Hf2Zr2CN3 (P4mm)
functional: HSE06
softest optical mode frequency at q = 0 (negative if unstable): 116.8 cm^-1

YTlTe2 (R-3m)
functional: r2SCAN
calculated band gap: 0.9 eV

tetragonal Zn$_{2}$ZrTi (P4mm), cell parameters taken from Mg$_{2}$ZrTi
functional: HSE06
calculated band gap: 0.0 eV

triclinic Ta$_{4}$Hf$_{3}$NbC$_{4}$ (P1)
functional: r2SCAN
electronic density of states near the Fermi level (within about 0.4 eV): 0.471 states/eV per atom
Voigt–Reuss–Hill shear modulus: 109.3 GPa
E$_{VRH}$: 280.0 GPa
max. Γ phonon freq. (computed cell): 666.4 cm^-1
energy of mixing ΔE$_{mix}$ (reference states: TaNbC and TaHfC, both in space group C2/m): 0.850 meV per atom
Poisson's ratio (Voigt–Reuss–Hill average): 0.281

Pb2GeTe2F2 (P-4m2), on the lattice of Ba2GeTe2F2
functional: PBEsol+SOC
remark: without LO-TO splitting
highest optical phonon frequency at Γ: 183 cm^-1

orthorhombic Zr$_{2}$Fe$_{2}$Al (Immm), uniaxial strain ∥ [100]: -1.5%
functional: PBEsol
atomic volume: 16 Å^3/atom

cubic Pb$_{2}$AlNbO$_{6}$ (Fm$\bar{3}$m), under +2.4% shear between [001] and [110]
functional: r2SCAN
⟨d$_{NN}$⟩: 2.098 Å
shortest Pb–X distance (X in the first shell): 2.742 Å
longest Pb bond length in the first coordination shell: 2.809 Å

trigonal InGa$_{3}$P$_{3}$Sb (P3m1)
functional: r2SCAN
calculated band gap: 0.0 eV

orthorhombic Al$_{3}$Ga$_{2}$PAs$_{4}$ (Imm2), under 0.5 GPa
functional: TPSS
calculated band gap: 1.5 eV

SrCdO2 (R-3m)
functional: rMGGAC
CBM effective mass: 0.30 mₑ

half-Heusler YPtSb
functional: LDA
heat of formation: -1.3 eV per atom

tetragonal BeZnSi$_{2}$As$_{4}$ (I$\bar{4}$)
functional: PET-MAD-S 1.6 (machine-learned potential)
bulk modulus K: 74 GPa

BaAuIn3 (I4mm), -1% biaxial strain in the (110) plane
functional: PBEsol
electronic density of states near the Fermi level (within about 0.2 eV): 0.399 states/eV per atom
strain-induced change in total energy: 1.426 meV per atom
average in-plane stress (σ$_{xx}$ + σ$_{yy}$)/2 (tensile > 0): -0.896 GPa

TiWSi2 (Pmn21)
functional: r2SCAN
atomic volume: 14 Å^3/atom

rhombohedral InFeNAs (R3m)
functional: LDA
net magnetic moment μ: 0.2 μB/atom

monoclinic Rb$_{2}$VBr$_{4}$I$_{2}$ (C2/m)
functional: r2SCAN
atomic volume: 36 Å^3/atom